Calculated properties

Task: estimate the DFT-PBE result for a substitutional P dopant in a sheet of C (12.5% P substitution) (remark: doubtful).
Answer: electron work function 4.39 eV

Experimentally, WN (phase not stated) has a work function of 5 eV (capacitor top electrode material).
Q: What does DFT-PBE give for the (10-10) surface of WN [P63/mmc] (4.9-Å-thick slab)?
A: The electron work function is 5.03 eV.